Computed values

We ran r2SCAN on Ba2CaSe3 (space group P-3m1) and found that its mean electron effective mass is 0.42 electron masses.
We ran r2SCAN on K2STe2Zn2 (space group C2/m) and found that its mean electron effective mass is 0.32 electron masses.
When Br2O2Pb2Zn (space group C2/m) is calculated with LDA+U, the mean electron effective mass is 0.39 electron masses.
We ran PBEsol on GeO9Sr3Ti2 (space group P-3m1) and found that its mean electron effective mass is 0.94 electron masses.
We ran HSE06+D3(BJ) on InGaSe2 (space group R3m) and found that its mean electron effective mass is 0.13 electron masses.
We ran TASK on AlBi3S6 (space group R3m) and found that its mean electron effective mass is 0.39 electron masses.
We ran r2SCAN+rVV10 on Br3Cl3Li5Na (space group P1) and found that its mean electron effective mass is 0.46 electron masses.
We ran r2SCAN on NbRb2S6Ta (space group Imm2) and found that its mean electron effective mass is 0.80 electron masses.
We ran OFR2 on Mg5SSe4 (space group Immm) (remark: doubtful) and found that its mean electron effective mass is 0.31 electron masses.
We ran rVV10 on Br3ClNaOV (space group P1) (remark: doubtful) and found that its mean electron effective mass is 1.45 electron masses.
We ran LDA on C2CsPtRb (space group P3m1) and found that its mean electron effective mass is 0.31 electron masses.
When AgAl2AuS4 (space group I-4) is calculated with PBEsol, the mean electron effective mass is 0.18 electron masses.
When Be2CdTe4Zn (space group Pm) is calculated with r2SCAN, the mean electron effective mass is 0.40 electron masses.
When KRhS2 (space group R-3m) is calculated with r2SCAN (remark: doubtful: the gap is so narrow that the bands may be inverted), the mean electron effective mass is 0.40 electron masses.
We ran PBEsol on Ag2AlGaO4 (space group P-6m2) and found that its mean electron effective mass is 0.45 electron masses.
When BrClF2Pb2 (space group P4mm) is calculated with PBEsol, the mean electron effective mass is 0.40 electron masses.
We ran MS-B86bl on SSeTl (space group P21/c) and found that its mean electron effective mass is 0.72 electron masses.
When Ag2LiAsTe4 (space group I-4) is calculated with HISS+SOC, the mean electron effective mass is 0.36 electron masses.
We ran PBEsol on Ba3Se2Te (space group P-3m1) and found that its mean electron effective mass is 0.38 electron masses.
We ran r2SCAN+rVV10 on AsK4Na2P (space group P-6m2) and found that its mean electron effective mass is 0.16 electron masses.
When BrHISc (space group P63mc) is calculated with rVV10, the mean electron effective mass is 1.34 electron masses.
We ran PBEsol on H6Li3NaRb2 (space group C2) and found that its mean electron effective mass is 0.52 electron masses.
We ran TASK on Cd2Mg2S3Se (space group Cm) and found that its mean electron effective mass is 0.28 electron masses.
We ran optB86b-vdW on K2Sn2PSb (space group P3m1) (remark: doubtful: the gap is so narrow that the bands may be inverted) and found that its mean electron effective mass is 0.30 electron masses.